Simulation summary

formula & space group & system & method & remark & result & experiment \\
\hline
monoclinic Zr$_{2}$Sn$_{2}$S$_{5}$Se$_{3}$ & Pm, no. 6 & - & PET-OMAD-S+D3(BJ) (machine-learned potential) & - & shear modulus (Hill average) 24.73 GPa; Young's modulus (Hill average) 62.43 GPa & - \\
GaSb & - & - & r2SCAN & - & volume 28.8 Å³/atom & - \\
tetragonal Nb$_{3}$Ga$_{2}$ & P4/mbm, no. 127 & - & PET-OMat-S (machine-learned potential) & - & energy of formation -0.36 eV/atom & - \\
L12 PtAu$_{3}$ & - & neutral native gold interstitial, Pt-rich limit, 32-atom supercell & PBEsol & doubtful & defect formation energy 4.50 eV & - \\
Cd2NF & R-3m & - & PET-MAD-S 1.6 (machine-learned potential) & - & bulk modulus 98 GPa & - \\
WMo2 & Fmmm & - & PBEsol & - & density of states within about 0.2 eV of the Fermi level 0.567 states/eV per atom; mean Fermi velocity 7.409 10⁵ m/s & - \\
monoclinic Ga$_{2}$AlP$_{2}$As & Cm, no. 8 & (010) surface, 7.8 Å thick film & r2SCAN & - & calculated band gap 1.45 eV & - \\
rhombohedral NaLiNb$_{2}$O$_{6}$ & R3, no. 146 & tantalum replacing niobium (site 2 of 2), 1 of 8 replaced & r2SCAN & doubtful: it includes the strain energy of another functional's geometry & substitution energy -1.24 eV & - \\
cubic Ag2O & Pn-3m & - & MACE-MPA-0 (machine-learned potential) & - & energy of formation -0.18 eV/atom & formation enthalpy -31.1 kJ/mol, or -0.107 eV/atom (298.15 K) \\
AlScO3 & P3m1 & sheet, 2 layers & PBE+D3(BJ) & - & mean distance to the nearest neighbour 1.853 Å; height between the outermost atoms 11.38 Å; mean spacing of the layers 6.952 Å & - \\
Mg3ZnO4 & I4/mmm & (100) surface, 8.5 Å film & HSE06@PBE & - & ionization energy 6.26 eV & - \\
α-quartz GeO$_{2}$ & - & (0001) surface, 9.6 Å thick film & HSEsol & - & electron affinity 4.58 eV & - \\
monoclinic GeCSi$_{14}$ & Pm, no. 6 & - & revPBE & doubtful: so small a gap may close between the k-points & calculated band gap 0.02 eV & - \\
rhombohedral InGa$_{2}$Al$_{2}$As$_{5}$ & R3m, no. 160 & (11$\bar{2}$0) surface, 8.1 Å thick film & PET-OMAD-S (machine-learned potential) & - & surface energy 0.63 J/m2 & - \\
monoclinic HfTi$_{2}$Nb$_{2}$N$_{5}$ & C2/m, no. 12 & - & PBEsol & - & density of states within about 0.4 eV of the Fermi level 0.407 states/eV per atom & - \\
MgZnHg6SeSTe6 & R3m & - & PBEsol & - & density 7.152 g/cm³; mean distance to the nearest neighbour 2.637 Å; lattice constant a 8.921 Å; lattice constant c 21.93 Å; mean distance from Zn to its nearest neighbour 2.350 Å; mean distance from Mg to its nearest neighbour 2.534 Å & - \\
SiP & - & selenium replacing phosphorus (site 3 of 3) in a sheet, 1 of 18 replaced & AM05 & doubtful & work function 3.88 eV & - \\
trigonal Al$_{3}$N$_{2}$P & P3m1, no. 156 & - & MS2 & - & density of states within about 0.4 eV of the Fermi level 0.035 states/eV per atom & - \\
SnSe2 & - & Ga substituting for Sn in a sheet, 1 in 12 & PBEsol & - & lattice constant a 3.764 Å; height between the outermost atoms 3.215 Å; mean distance from the doped site to its 6 nearest neighbours 2.620 Å; change in area per atom -1.788 % & - \\
hexagonal TaNbS$_{4}$ & P$\bar{6}$m2, no. 187 & - & r²SCAN+SOC & doubtful & density of states within about 0.4 eV of the Fermi level 0.634 states/eV per atom & - \\
MnP$_{2}$GeSe$_{6}$ & - & two-dimensional structure & PBE & - & electron affinity 4.44 eV & - \\
rhombohedral MgCdSTe & R3m, no. 160 & (11$\bar{2}$0) surface, 6.5 Å thick film & HSE06 & - & calculated band gap 2.85 eV & - \\
CuSn4 & Ccce & (110) surface, 8.3 Å film & revPBE & doubtful: it includes the strain energy of another functional's geometry & surface energy 0.36 J/m2 & - \\
rhombohedral Li$_{4}$MgHg$_{2}$Ge & R3m, no. 160 & - & r2SCAN & - & density of states within about 0.4 eV of the Fermi level 0.230 states/eV per atom & - \\
tetragonal LiMnAs & P4/nmm, no. 129 & neutral carbon at an interstitial site, 24-atom supercell, elemental reference states & PBEsol & - & defect formation energy 1.83 eV & - \\
LaFe4P12 & Im-3 & Al substituting for Fe, 12.5% Al & revPBE & doubtful & density of states within about 0.4 eV of the Fermi level 0.154 states/eV per atom & - \\
nitratine (NaNO$_{3}$) & R$\bar{3}$c, no. 167 & mercury replacing sodium, 1 of 8 replaced & PBE & - & net spin moment of the cell 0.998 μB; largest spin moment on one atom 0.392 μB & - \\
FeB-type TiSi & Pnma, no. 62 & (001) surface, 7.5 Å thick film & LDA & - & work function 4.20 eV & - \\
Ga2SeS & P3m1 & - & HSE06@PBE & - & calculated smallest direct gap 1.954 eV & - \\
ScAlSe3 & P3m1 & Cd substituting for Al, 1 in 7 & r²SCAN+D3(BJ) & doubtful & substitution energy 1.08 eV & - \\
trigonal WMoN$_{2}$ & P3m1, no. 156 & (11$\bar{2}$0) surface, 7.3 Å thick film & PBE & - & work function 3.91 eV & - \\
rhombohedral FeCl$_{2}$ & R$\bar{3}$m, no. 166 & two-dimensional structure, 1L nanosheet & PBE & - & density of states within about 0.2 eV of the Fermi level 0.846 states/eV per atom; spin polarisation near the Fermi level -100 %; largest spin moment on one atom 3.410 μB & - \\